Calculated properties

- transition state of the gas-phase ligand exchange Cu(P(CH3)3)(acac) + SiH3N(CH3)2 → Cu(N(CH3)2)(P(CH3)3) + SiH3OC(CH3)(CHC(CH3)(O)), singlet path; acac: acetylacetonate: ωB97X-D3(BJ) magnitude of the imaginary frequency 59 cm-1, Cu-Si distance (additional bond between the two reactants) 2.51 Å, Cu-Si Mayer bond order (additional bond between the two reactants) 0.26, Cu-H distance (additional bond between the two reactants) 1.66 Å, Cu-H Mayer bond order (additional bond between the two reactants) 0.37, total Hirshfeld charge on the first reactant's atoms 0.27 e
- pyridine adsorbed on GaAs(110), with one OH on each top Ga and one H on each top As, molecular adsorbate, areal density 0.74 nm⁻²: r2SCAN+rVV10 (remark: the surface is metastable, as it has a lower form) net Bader charge on the adsorbate 0.04 e, vacuum level shift on adsorption -0.15 eV
- m-HfO2, Nb_Hf–La_Hf, charge +2, spin 1, about C1 symmetry, nucleus: Nb with 7 O at 1.87 to 2.27 Å, part of the defect, 7.77 Å from the atom with the most spin: r2SCAN on HSE06 geometries net spin on the atom (in its Voronoi cell) 0.000 electrons
- As in the symmetric tilt Σ3(111)/[1-10] GB of fcc Cu, area per solute atom of 0.66 nm²: DFT-r2SCAN (remark: only its sign was checked against measurements) Rice-Wang change in the work of separation per solute atom (negative if embrittling) (solute at its most stable site on either fracture surface) -1.31 eV, change in the work of separation per area (solute at its most stable site on either fracture surface) -0.32 J/m²
- Ia-3 phase of In2O3 with boron incorporated at 3.12% of its indium sites (9.5×10²⁰ dopants per cm³), periodic array of neutral dopants, site beside 6 O, at the undoped r2SCAN lattice, third-lowest competing form, site symmetry 2: DFT-r2SCAN (remark: not checked against measurements) energy relative to the preferred form with site symmetry 1 1.27 eV, mean nearest-neighbor distance of B 2.460 Å, shortest nearest-neighbor distance of B 1.270 Å, longest nearest-neighbor distance of B 3.211 Å, displacement of B from the lattice site 1.15 Å
- reaction H2* → 2 H* on Al/Rh-terminated RhAl(110) precovered with 15.8 Al per nm², cell cross-section 1.01 nm^2: r2SCAN+rVV10//rev-vdW-DF2 (remark: the same calculation in rev-vdW-DF2 missed its lab check on clean surfaces' barriers; the surface itself rearranges; it binds differently on the clean surface) energy of the transition state less that on the clean surface, both relative to the gas 1.62 eV
- tetragonal SrTiO3, Cu_Ti, μ_tot(q = +1) = 0 μB, μ_tot(q = 0) = 1 μB: HISS (remark: a lower electronic state was found; depends on the cell's size; may include a distortion of the host itself; such values missed their lab check) emission width at 0 K (electron capture at charge +1) 0.62 eV
- ordered In0.25Al0.75P in P-43m, Ga_In, chemically ordered alloy, elemental reservoirs (Δμ_i = 0 for all species): DFT-HSE06 (remark: not checked against measurements) formation energy with Fermi level in mid gap -0.42 eV, most stable charge with Fermi level in mid gap 0.00 e, formation energy with Fermi level at valence band top (charge 0) -0.42 eV
- H2PO4⁻-mediated aqueous-phase cleavage of the Si-O bond at Si(OH)2-O in the ring Si(OH)2O(SiH2O)4, standing for SiO2, plus 3 explicit H2O, etchant conc. 1 M, proceeding associatively: ωB97M-V/C-PCM//B3LYP-D4 (remark: this method missed its lab check) Gibbs energy of the reactant complex relative to the separated reactants (25 °C) 8.6 kJ/mol, Gibbs energy of the first transition state relative to the separated reactants (Si-O forms, 25 °C) 26.7 kJ/mol, Gibbs energy of the intermediate relative to the separated reactants (adduct, 25 °C) 21.1 kJ/mol, Gibbs energy of the second transition state relative to the separated reactants (Si-O breaks and H transfer, 25 °C) 47.1 kJ/mol, Gibbs energy of the product complex relative to the separated reactants (25 °C) -0.9 kJ/mol
- thermal ALD of TiSi on Si-terminated TiSi(210) (axes b < c < a) from TiCpCl3, then SiH3Cl, doses: 10 Pa for 2 s then 100 Pa for 10 s, with 5 s purges: a mean-field microkinetic model on optB88-vdW//rev-vdW-DF2 (worse than guessing on published processes) (remark: this model missed its lab check; the model has no sink for the precursor's carbon, so any that stays limits growth; some by-products' volatility is assumed; no growth of TiSi, with solid SiC favoured; that may be false, as this functional puts deposition too far uphill) net Si growth per cycle (100 °C) 0.00 atoms/nm², net Ti growth per cycle (100 °C) 0.00 atoms/nm², net Si growth per cycle (200 °C) 0.00 atoms/nm², net Ti growth per cycle (200 °C) 0.00 atoms/nm², net Si growth per cycle (300 °C) 0.00 atoms/nm², net Ti growth per cycle (300 °C) 0.00 atoms/nm²
- acid hydrolysis of the Si–N bond in the silicon nitride cluster model Si(NH2)2(OH)-NHSiH3 by H3O⁺ in aqueous solution, plus 6 explicit H2O, etchant conc. 1 M, proceeding associatively: LC-ωPBE-D3(BJ)/SMD//B3LYP-D4 (remark: this method missed its lab check; in ωB97M-V/SMD it lies below a neighboring minimum, so is no barrier from that side) Gibbs energy of the third transition state relative to the separated reactants (2 H transfers, 25 °C) -24.1 kJ/mol, Gibbs energy of the fourth transition state relative to the separated reactants (2 H transfers, 25 °C) -35.4 kJ/mol
- stibnite Sb2S3 in Pnma, Pd_Sb, 4c Wyckoff site, 5 S neighbors, mean distance 2.70 Å: r2SCAN+rVV10 Bader charge of the Pd atom (defect charge +1) 0.58 e, Bader charge of the Pd atom (defect charge 0) 0.54 e, Bader charge of the Pd atom (defect charge -1) 0.43 e, Bader charge of the Pd atom (defect charge -3) 0.00 e
- zincblende BP in F-43m, Cl_i, defects of charge +1, ignoring scattering from mobile carriers: PBEsol (partly with r2SCAN force constants) + T-matrix and Boltzmann transport (remark: the same calculation in r2SCAN missed its lab check on dopants that give free carriers; from a small supercell, whose images affect the defect strongly) threshold defect concentration (lowering the lattice thermal conductivity at 300 K by 10%) 3.2e+18 cm⁻³, threshold defect concentration (lowering the lattice thermal conductivity at 300 K by 50%) 5.1e+19 cm⁻³
- near-interface Ge dangling bond with three O back-bonds at GeO2/Ge(110), distance from interface 2 into the amorphous GeO2: 2.0 Å: DFT-HSE06 (remark: one site in one model) net spin moment (charge state -1) 0.00 μB, length of the Ge atom's shortest bond, to O (charge state -1) 1.845 Å, intrinsic atomic orbital (IAO) charge of the Ge atom (charge state -1) 0.81 e
- Ru in P6_3/mmc, cleavage along a (0001) plane doped with Cd at Ru sites, Cd coverage 3.95 atoms nm⁻² or 1 per 4 primitive 1×1 cells, no net cell charge, cleavage through a 2.13 Å interlayer gap: DFT-r2SCAN (remark: r2SCAN probably overstates the clean faces' magnetism) rigid separation energy (at a rigid opening of 2.2 Å) 4.362 J/m², rigid separation energy (rigidly separated, far apart) 4.778 J/m²
- Co substituting for Cu at the Σ5 (310)[001] symmetric tilt grain boundary in θ-CuAl2, solute concentration per unit boundary area: 2.2 nm⁻²: r2SCAN + Landauer transport (remark: this method missed its lab check on pure metals' clean boundaries; may include another fault beside the boundary; may not be converged) specific resistance added to the clean boundary's 0.118 fΩ m², specific resistance 0.621 fΩ m², mean electron reflection probability 36.4 %, Landauer conductance per area 0.5872 ×10¹⁵ S/m²
- 5-atom zinc cluster on oxygen-covered Mo(110) (1/2 monolayer, three-fold hollows, 2×1), most stable configuration found, no reaction with the surface: RPBE (remark: the same calculation in r2SCAN+rVV10 missed its lab check; a larger cell may hold a lower, longer shape; a cluster changed between flat and heaped in this method; the flat form isn't level) binding energy per atom against isolated adatoms (positive if bound) 0.15 eV, energy per atom relative to the bulk metal 0.24 eV, binding energy per atom against free atoms (positive if bound) 0.50 eV, energy to split into adsorbed clusters of 3 and 2 atoms 0.03 eV
- Ni substituting for Si at the Σ5 (310)[001] symmetric tilt grain boundary of fluorite CoSi2, solute concentration per unit boundary area: 1.12 nm⁻²: DFT-r2SCAN (remark: a lower structure may exist) shortest Ni-Si distance 2.27 Å, shortest Ni-Co distance 2.41 Å, Bader charge of the Ni solute -0.62 e, expansion normal to the boundary, relative to the clean one -0.01 Å
- beta-Ga2O3 in C2/m, V_O–Sn_Ga, 4 O around the Ga site (mean 1.84 Å) and 3 Ga around the O site (mean 1.91 Å), M = 1 μ_B for charge +2, 0 μ_B for charge +1, charge +2 in its metastable form: HISS (remark: one charge is never the lowest (negative U); the pair isn't bound at some charges; the host also self-traps holes; such barriers missed their lab check, and real ones can be far lower) classical capture barrier from the configuration-coordinate curves (hole capture at charge +1) 0.13 eV, Marcus capture barrier (hole capture at charge +1) 0.09 eV
- gas-phase dissociative ionization e⁻ + CoCp(CO)(NCMe) → Co(CO)(NCMe)⁺ + Cp + 2 e⁻, NCMe: acetonitrile: PBE0-D3(BJ)//ωB97X-D3(BJ) (remark: not checked against measurements; a ground state's spin is unsure) thermochemical threshold energy at 0 K 8.29 eV
- amorphous In-Zn-O with In:Zn = 5:1, O atom (of a hydroxyl; neighbours In at 2.18 Å (which has 4 O), In at 2.32 Å (6 O), In at 2.32 Å (6 O); H at 0.979 Å; 0.98 Å from the defect) at interstitial H (charge -1; as a hydroxyl; nearest metals In at 2.4 Å, In at 2.7 Å, In at 2.8 Å, In at 2.8 Å and Zn at 3.2 Å): LAK ΔSCF on r2SCAN geometries (remark: a learned potential made the glass; it may ionize in a larger cell; metals trap two of the electrons, and in HSE06 such forms are almost never as stable as charge +1; includes a lasting rearrangement of the glass; without the cell's charged background, about 0.2 eV higher per unit of positive charge) core-level O 1s binding-energy shift (relative to its element's mean in the defect-free film) 2.13 eV
- diamond cubic Si, Te_Si–Al_Si, charge 0, spin 1/2, about C3v symmetry, nucleus: Si with 3 Si at 2.34 Å and 1 Te at 2.62 Å, with the most spin, mean of 3 alike: PBEsol on HSE06 geometries (remark: the cell is far too small for this state) net spin on the atom (in its Voronoi cell) 0.067 electrons
- polar orthorhombic (Pca21) HfO2 with Tm on 6.25% of the cation sites and compensating vacancies on 1.56% of the O sites, stress-free, one quasi-random Hf30Tm2O63 cell, lowest unconstrained path found for polarization reversal in 32 formula units: r2SCAN+rVV10 (remark: 4f levels left out) volume per cation site (at the transition state) 33.16 Å³, computed band gap (at the transition state) 3.78 eV
- interstitial Ir atom in Si-rich hydrogenated amorphous silicon nitride (a-SiN:H) containing 13 at.% H, in charge state +3, E_F = (E_VBM + E_CBM)/2, averaged over the most favourable site per cell: DD-PBE0 on r2SCAN geometries (remark: not checked against measurements; the glass is a bond-switching model) solution energy (against a free Ir atom) -3.13 eV